First-principles data

Crystal & System & Method & Remark & Result \\
\hline
melt-quenched amorphous InGaZnO$_4$ (quench rate 3 K/ps) & Zn atom (bonded to 4 O at 1.85 to 2.08 Å), sample 7, generated by quenching, no defect introduced & HSE06 on r2SCAN geometries & such values missed their lab check; a learned potential made the glass & ⁶⁷Zn quadrupolar coupling constant C_Q -32.3 MHz \\
In-Ga-Zn oxide (amorphous, 3:1:1 metal atomic ratio) & Zn atom (bonded to 4 O; 2.85 Å from the defect) at interstitial H (charge +1; as a hydroxyl; nearest metals Ga at 2.4 Å, Zn at 2.7 Å, Zn at 2.8 Å, Zn at 2.9 Å and Ga at 3.0 Å) & HSE06 on r2SCAN geometries & such values missed their lab check; a learned potential made the glass & ⁶⁷Zn quadrupolar coupling constant C_Q 28.8 MHz \\
In-Ga-Zn oxide (amorphous, 1:1:4 metal atomic ratio) & Zn atom (bonded to 4 O and 1 H; to 5 O without the defect; 1.83 Å from the defect) at interstitial H (charge -1; as H on metal; nearest metals Zn at 1.7 Å, Zn at 1.8 Å, Zn at 2.4 Å, Zn at 2.6 Å and Zn at 2.6 Å) & HSE06 on r2SCAN geometries & such values missed their lab check; a learned potential made the glass; usually not the lowest form at this charge & ⁶⁷Zn quadrupolar coupling constant C_Q 11.8 MHz \\
amorphous In-Ga-Zn oxide (In:Ga:Zn = 1:1:2) & Zn atom (bonded to 4 O at 1.93 to 2.04 Å), defect-free, quenched sample 2 & LAK on r2SCAN geometries & such values missed their lab check; a learned potential made the glass & ⁶⁷Zn quadrupolar coupling constant C_Q 22.4 MHz \\
amorphous ternary oxide containing indium and zinc in a mole ratio of 1 to 2 & Zn atom (bonded to 4 O at 1.92 to 2.02 Å), sample 1, generated by quenching, no defect introduced & LAK on r2SCAN geometries & such values missed their lab check; a learned potential made the glass & ⁶⁷Zn quadrupolar coupling constant C_Q 30.0 MHz \\
amorphous ternary oxide containing gallium and zinc in a mole ratio of 1 to 5 & Zn atom (bonded to 4 O and 1 H; to 4 O without the defect; 2.01 Å from the defect) at interstitial H (charge -1; as H on metal; nearest metals Zn at 1.7 Å, Zn at 2.0 Å, Zn at 2.2 Å, Zn at 3.0 Å and Ga at 3.2 Å) & LAK on r2SCAN geometries & such values missed their lab check; a learned potential made the glass; usually not the lowest form at this charge & ⁶⁷Zn quadrupolar coupling constant C_Q -25.7 MHz \\
amorphous In-Ga-Zn oxide (In:Ga:Zn = 1:3:6) & Zn atom (bonded to 4 O at 1.91 to 1.98 Å), defect-free, quenched sample 1 & r2SCAN meta-GGA & such values missed their lab check; a learned potential made the glass & ⁶⁷Zn quadrupolar coupling constant C_Q -14.7 MHz; quadrupole asymmetry parameter η 0.84 \\
In-Ga-Zn oxide (amorphous, 2:1:2 metal atomic ratio) & Zn atom (bonded to 4 O at 1.95 to 2.09 Å), sample 3, generated by quenching, no defect introduced & r2SCAN meta-GGA & such values missed their lab check; a learned potential made the glass; the sign means little, as η is near 1 & ⁶⁷Zn quadrupolar coupling constant C_Q 18.2 MHz; quadrupole asymmetry parameter η 0.93 \\
amorphous ternary oxide containing gallium and zinc in a mole ratio of 1 to 2 & Zn atom (neighbours O at 1.92, 2.05, 2.10 and 2.12 Å; nearest metal Ga at 2.76 Å; 2.42 Å from the defect) at an O vacancy (charge +2; the missing O was bonded to 2 Ga and 2 Zn; nearest metals Ga at 2.1 Å, Zn at 2.4 Å, Zn at 2.8 Å, Ga at 3.0 Å and Zn at 3.4 Å) & HSE06 on r2SCAN geometries & such values missed their lab check; a learned potential made the glass; includes a lasting rearrangement of the glass & ⁶⁷Zn quadrupolar coupling constant C_Q 23.2 MHz; quadrupole asymmetry parameter η 0.65 \\
In-Ga-Zn oxide (amorphous, 3:1:2 metal atomic ratio) & Zn atom (bonded to 5 O; 2.51 Å from the defect) at interstitial H (charge -1; as a hydroxyl; nearest metals Zn at 2.4 Å, Zn at 2.4 Å, Zn at 2.5 Å, In at 2.8 Å and In at 2.9 Å) & r2SCAN meta-GGA & such values missed their lab check; a learned potential made the glass; metals trap two of the electrons, and in HSE06 such forms are almost never as stable as charge +1 & ⁶⁷Zn quadrupolar coupling constant C_Q 16.6 MHz; quadrupole asymmetry parameter η 0.88 \\
In-Ga-Zn oxide (amorphous, 4:1:1 metal atomic ratio) & Zn atom (bonded to 4 O at 1.97 to 2.02 Å), sample 1, generated by quenching, no defect introduced & r2SCAN meta-GGA & such values missed their lab check; a learned potential made the glass & ⁶⁷Zn quadrupolar coupling constant C_Q -10.3 MHz; quadrupole asymmetry parameter η 0.69 \\
amorphous ternary oxide containing gallium and zinc in a mole ratio of 1 to 1 & Zn atom (bonded to 4 O; 3.88 Å from the defect) at interstitial H (charge +1; as a hydroxyl; nearest metals Ga at 2.4 Å, Ga at 2.4 Å, Ga at 2.9 Å, Ga at 3.1 Å and Ga at 3.7 Å) & r2SCAN meta-GGA & such values missed their lab check; a learned potential made the glass & ⁶⁷Zn quadrupolar coupling constant C_Q -29.9 MHz; quadrupole asymmetry parameter η 0.83 \\
amorphous In-Ga-Zn oxide (In:Ga:Zn = 5:1:6) & Zn atom (bonded to 5 O; 3.89 Å from the defect) at an O vacancy holding one H (charge -1; as H on metal; the missing O was bonded to 4 In; nearest metals In at 1.7 Å, In at 2.2 Å, In at 2.3 Å, In at 2.6 Å and In at 3.7 Å) & r2SCAN meta-GGA & such values missed their lab check; a learned potential made the glass; it may ionize in a larger cell; metals trap two of the electrons, and in HSE06 such forms are almost never as stable as charge +1 & ⁶⁷Zn quadrupolar coupling constant C_Q -8.1 MHz; quadrupole asymmetry parameter η 0.89 \\
In-Ga-Zn oxide (amorphous, 2:1:1 metal atomic ratio) & Zn atom (bonded to 4 O at 1.91 to 2.01 Å), sample 3, generated by quenching, no defect introduced & r2SCAN with semicore states & such values missed their lab check; a learned potential made the glass & ⁶⁷Zn quadrupolar coupling constant C_Q -17.5 MHz \\
amorphous In-Zn oxide (In:Zn = 2:1) & Zn atom (bonded to 5 O; 2.64 Å from the defect) at interstitial H (charge +1; as a hydroxyl; nearest metals Zn at 2.3 Å, In at 2.6 Å, In at 2.6 Å, Zn at 2.6 Å and In at 2.9 Å) & HSE06 on r2SCAN geometries & such values missed their lab check; a learned potential made the glass; the sign means little, as η is near 1 & ⁶⁷Zn quadrupolar coupling constant C_Q -4.6 MHz \\
amorphous In-Ga-Zn oxide (In:Ga:Zn = 5:1:3) & Zn atom (bonded to 4 O; 3.64 Å from the defect) at an O vacancy holding two H (charge 0; as two H on metals; the missing O was bonded to 3 In and 1 Ga; nearest metals Ga at 1.9 Å, In at 2.3 Å, In at 2.3 Å, In at 2.4 Å and In at 3.5 Å) & r2SCAN meta-GGA & such values missed their lab check; a learned potential made the glass & ⁶⁷Zn quadrupolar coupling constant C_Q 26.4 MHz; quadrupole asymmetry parameter η 0.62 \\
In-Ga-Zn oxide (amorphous, 1:2:1 metal atomic ratio) & Zn atom (bonded to 4 O at 1.89 to 2.00 Å), sample 2, generated by quenching, no defect introduced & HSE06 on r2SCAN geometries & such values missed their lab check; a learned potential made the glass; the sign means little, as η is near 1 & ⁶⁷Zn quadrupolar coupling constant C_Q -12.4 MHz \\
amorphous In-Zn oxide (In:Zn = 1:5) & Zn atom (bonded to 4 O; 3.76 Å from the defect) at an O vacancy holding two H (charge 0; as two H on metals; the missing O was bonded to 3 In; nearest metals In at 2.0 Å, In at 2.3 Å, In at 2.8 Å, Zn at 3.5 Å and Zn at 3.6 Å) & HSE06 on r2SCAN geometries & such values missed their lab check; a learned potential made the glass & ⁶⁷Zn quadrupolar coupling constant C_Q -21.0 MHz \\
amorphous In-Ga-Zn oxide (In:Ga:Zn = 2:1:3) & Zn atom (bonded to 4 O; 2.53 Å from the defect) at interstitial H (charge -1; as a hydroxyl; nearest metals Ga at 2.4 Å, Zn at 2.5 Å, Zn at 2.5 Å, In at 2.5 Å and Zn at 2.6 Å) & LAK on r2SCAN geometries & such values missed their lab check; a learned potential made the glass; it may ionize in a larger cell; metals trap two of the electrons, and in HSE06 such forms are almost never as stable as charge +1; includes a lasting rearrangement of the glass & ⁶⁷Zn quadrupolar coupling constant C_Q 28.4 MHz \\
amorphous ternary oxide containing indium and zinc in a mole ratio of 1 to 1 & Zn atom (bonded to 4 O; 3.41 Å from the defect) at an O vacancy (charge 0; the missing O was bonded to 1 In and 3 Zn; nearest metals In at 1.7 Å, Zn at 1.7 Å, Zn at 1.7 Å, Zn at 2.6 Å and Zn at 3.3 Å) & r2SCAN meta-GGA & such values missed their lab check; a learned potential made the glass & ⁶⁷Zn quadrupolar coupling constant C_Q -9.2 MHz; quadrupole asymmetry parameter η 0.44 \\
In-Ga-Zn oxide (amorphous, 4:2:3 metal atomic ratio) & Zn atom (bonded to 4 O; 2.61 Å from the defect) at interstitial H (charge -1; as a hydroxyl; nearest metals Zn at 2.4 Å, Zn at 2.6 Å, Ga at 2.7 Å, In at 2.8 Å and In at 2.8 Å) & HSE06 on r2SCAN geometries & such values missed their lab check; a learned potential made the glass; metals trap two of the electrons, and in HSE06 such forms are almost never as stable as charge +1 & ⁶⁷Zn quadrupolar coupling constant C_Q 21.8 MHz \\